Calculated properties

1. Dy3Fe2B10 (P2/m): DFT-r2SCAN volume 10.2 Å3/atom
2. tetragonal Li₅CuBi₂ (P4̄m2, #115): DFT-r2SCAN mass density 5.97 g/cm³, signed distance to the hull of all other phases (positive above) 61 meV/atom, E_coh per atom 2.51 eV atom⁻¹
3. orthorhombic CoBe₂Al₄ (Cmcm, #63): DFT-r2SCAN mass density 3.32 g/cm³, signed distance to the hull of all other phases (positive above) 283 meV/atom, E_coh per atom 3.78 eV atom⁻¹, D(E_F) 0.19 per eV per atom
4. RbSr10SnSb9 (Iba2), temperature: 300: Boltzmann equation in PET-MAD, on a structure that the potential relaxed and DFT didn't mean phonon thermal conductivity κ_ph at room temperature from the Peierls-Boltzmann equation with a learned interatomic potential 0.36 W m-1 K-1, lattice contribution to the thermal conductivity at room temperature, maximum over all directions (Boltzmann transport, machine-learnt potential) 0.38 W m-1 K-1, κ_L along the lowest-κ direction at room temperature (MLIP, BTE) 0.34 W m-1 K-1, lattice thermal conductivity anisotropy ratio κ_max/κ_min at room temperature (BTE, machine-learned potential) 1.13, Tr(κ_L)/3 of the isotope-pure crystal at room temperature from the phonon Boltzmann equation with an ML interatomic potential 0.36 W m-1 K-1, average phonon broadening relative to mode frequency at room temperature from the BTE with a machine-learning force field 4.26 %
5. rhombohedral Y₂GeI₂ (R3̄m, #166), temperature: 300: Boltzmann equation in r²SCAN+D4 isotropic average of the lattice thermal conductivity tensor at room temperature (Boltzmann transport, r2SCAN meta-GGA) 4.83 W m-1 K-1, smallest principal value of the lattice thermal conductivity tensor at room temperature from the Boltzmann transport equation with r²SCAN 0.69 W m-1 K-1, r2SCAN Boltzmann-transport lattice thermal conductivity anisotropy (highest/lowest direction) at room temperature 9.99, mean fractional phonon linewidth at room temperature from r²SCAN Boltzmann transport calculations 1.08 %, coherence fraction κ_C/(κ_P + κ_C) at room temperature from r2SCAN BTE calculations 1.40 %
6. monoclinic CaMo₂O₇ (100) (P2₁, #4): DFT-r2SCAN specific surface energy 0.15 J/m^2
7. orthorhombic GaVO₄ (gallium orthovanadate) (P2₁2₁2₁, #19): DFT-r2SCAN E_form -2.29 eV atom⁻¹
8. monoclinic Ba₉La₂Ti₁₂O₃₆ (Cm, #8): DFT-r2SCAN electronic dielectric constant 5.44, lowest optical phonon frequency ω_opt(Γ) 46 1/cm, highest Γ-point phonon frequency including LO–TO splitting 806 1/cm, average frequency ω_avg of the polar lattice vibrations 78 1/cm
9. Cu2In4Se7 (C2): r²SCAN+rVV10 theoretical E_g^dir 0.34 eV
10. Mg3InO4 (Pm-3m): r²SCAN, for the best-conducting or the mean polarisation photon energy at which the interband ε_2 reaches 1 for the best-conducting or the mean polarization 1.45 eV, lowest plasmon excitation energy (polarization-averaged or polarized along the best-conducting direction) 1.42 eV
11. BiTe2S (Cmcm): r²SCAN+rVV10 mass density 7.37 g/cm³, signed distance to the hull of all other phases (positive above) 150 meV/atom, E_coh per atom 2.76 eV atom⁻¹, D(E_F) 0.29 per eV per atom
12. triclinic C₁₀H₁₇ (111̄) (P1̄, #2): r²SCAN+rVV10 ionization energy 5.10 eV